Computed values

Formula; Space group; System; Functional; Remark; Result
rhombohedral Ba2Pd6SiAs(11-20) slab; #166; t_film = 10.0 Å; HSE06; -; DOS within ~0.2 eV of EF 0.216 states/eV per atom
tetragonal Pd2AuGa2(100) slab; #127; t_film = 10.7 Å; r2SCAN+SOC; doubtful; DOS within ~0.2 eV of EF 0.442 states/eV per atom
tetragonal Ti2CoGa; #123; -; r2SCAN+rVV10; -; "DOS within ~0.2 eV of EF 1.032 states/eV per atom; avg. Fermi velocity vF 1.990 10⁵ m/s"
monoclinic Zr2NiSi2(010) slab; #12; t_film = 3.9 Å; EV93; -; DOS within ~0.2 eV of EF 0.705 states/eV per atom
orthorhombic Ga(010) slab; #63; t_film = 4.0 Å; HSE06; doubtful; DOS within ~0.2 eV of EF 0.637 states/eV per atom
Y4AsTe3; I4/mmm; (100) surface, 9.0 Å film; rev-vdW-DF2; doubtful; DOS within ~0.2 eV of EF 0.461 states/eV per atom
Ti4Ru; R-3m; (11-20) surface, 8.8 Å film; PBEsol; -; DOS within ~0.2 eV of EF 1.313 states/eV per atom
Y3PtZn3Si2; -; (10-10) film, about 12 Å thick (on the ordered crystal's own axes), with Lu for the outermost Y; r²SCAN; -; DOS within ~0.2 eV of EF 0.402 states/eV per atom
monoclinic Pd2Zn3Al2(001) slab; #12; t_film = 12.6 Å; HSE06; -; DOS within ~0.2 eV of EF 0.247 states/eV per atom
monoclinic V3PtN(100) slab; #12; t_film = 4.4 Å; r²SCAN; -; DOS within ~0.2 eV of EF 0.895 states/eV per atom
Nb4W3; -; film with its surfaces parallel to the (0001) planes, approximately 13 Å thick, {111} in cubic notation, with vanadium replacing the outermost tungsten; mBEEF; doubtful: the result may owe much to the strain of another method's geometry; "DOS within ~0.2 eV of EF 0.746 states/eV per atom; spin polarization near the Fermi level 2.74 %; largest single-site spin moment (m_max) 1.831 μ_B"
PdAl4Si; I41/amd; (110) surface, 10.5 Å film; r²SCAN; doubtful; DOS within ~0.2 eV of EF 0.323 states/eV per atom
tetragonal VPdAu(100) slab; #107; t_film = 11.0 Å; r²SCAN; -; DOS within ~0.2 eV of EF 0.898 states/eV per atom
hexagonal Ba3Sr3Ca(0001) slab; #176; t_film = 10.3 Å; r²SCAN; -; DOS within ~0.2 eV of EF 1.639 states/eV per atom
rhombohedral Au2Cu3InSn6(11-20) slab; #148; t_film = 11.2 Å; r2SCAN+SOC; -; DOS within ~0.2 eV of EF 0.323 states/eV per atom
trigonal Sr2RhGa6(10-10) slab; #164; t_film = 20.8 Å; TM; -; DOS within ~0.2 eV of EF 0.416 states/eV per atom
Rh5CuAl6; Immm; (001) surface, 12.8 Å film; r²SCAN; -; DOS within ~0.2 eV of EF 0.356 states/eV per atom
hexagonal CaPt2In(10-10) slab; #194; t_film = 3.9 Å; HSE06; doubtful; DOS within ~0.2 eV of EF 0.503 states/eV per atom
monoclinic TiTa2Nb2(100) slab; #12; t_film = 20.0 Å; PBEsol; -; DOS within ~0.2 eV of EF 1.438 states/eV per atom
tetragonal Co2NiAl3; #123; -; HSE06; -; DOS within ~0.2 eV of EF 0.321 states/eV per atom
rhombohedral MgSc2Hf; #166; -; PBEsol; -; "DOS within ~0.2 eV of EF 1.337 states/eV per atom; avg. Fermi velocity vF 1.866 10⁵ m/s; G_Hill 29.09 GPa; VRH-averaged elastic modulus E 75.00 GPa; C11 103.8 GPa; C12 50.71 GPa"
monoclinic CoPtSe4; #10; freestanding sheet, 2-layer-thick film; r²SCAN; -; DOS within ~0.2 eV of EF 0.560 states/eV per atom
YPd2Sn; -; (110) film, about 7 Å thick; r²SCAN; -; DOS within ~0.2 eV of EF 0.383 states/eV per atom
tetragonal SrAg2Al2(110) slab; #129; t_film = 4.4 Å; PBEsol; doubtful; DOS within ~0.2 eV of EF 0.512 states/eV per atom